Compound  Space group  Method  Electron effective mass along a direction 20° from [01−1] [m0]  Electron effective mass along a direction 18° from [110] [m0]
C15H13Br4NO4  P-1  r²SCAN+rVV10  11  46